First-principles data

the reaction Ir(EtCp)(chd)* → Ir(cyclo[C(CHCH3)CHCHCHCH])(chd)* + H* on Ir(211) precovered with 7.7 NH per nm² (1.82 nm² cell, chd: 1,3-cyclohexadiene) was studied in r2SCAN+rVV10//rev-vdW-DF2 (remark: the same calculation in rev-vdW-DF2 missed its lab check on clean surfaces' barriers; an adsorbate's ring lies on the surface, and has nearly left its metal), where its transition-state energy relative to the adsorbed reactant equals 1.02 eV.

the reaction Ru(PhEt)(chd)* → Ru(cyclo[C(CH2CH2)CHCHCHCHCH])(chd)* + H* on Ru(10-15) precovered with 1.2 PhEt per nm² (1.69 nm² cell, PhEt: ethylbenzene, chd: 1,3-cyclohexadiene) was studied in optB88-vdW//rev-vdW-DF2 (remark: the same calculation in rev-vdW-DF2 missed its lab check on clean surfaces' barriers; an adsorbate's ring lies on the surface, and has nearly left its metal), where its transition-state energy relative to the adsorbed reactant equals 1.14 eV.

bond scission in Rh(CH2CHCH2)3* to give Rh(CH2CHCH2)2* and CH2CHCH2* on Rh(111) with a pre-existing CO adlayer of density 7.6 nm⁻² (lateral cell area: 1.57 nm²) was studied in optB88-vdW//rev-vdW-DF2 (remark: the same calculation in rev-vdW-DF2 missed its lab check on clean surfaces' barriers; an adsorbed state may be short-lived; the path may rise further; only an estimate, as no saddle converged), where its transition-state energy relative to the adsorbed reactant equals 0.34 eV.

the reaction SiH3N(CH3)2* → N(CH3)2* + SiH3* on Ni/Si-terminated NiSi(111) precovered with 6.9 Cl per nm² (1.16 nm² cell) was studied in r2SCAN+rVV10//rev-vdW-DF2 (remark: the same calculation in rev-vdW-DF2 missed its lab check on clean surfaces' barriers; the layer rearranges into a higher form than its reference, and a lower one may exist; only an estimate, as no saddle converged), where its transition-state energy relative to the adsorbed reactant equals 1.38 eV and its saddle-point energy with respect to the gaseous reactant equals 0.56 eV.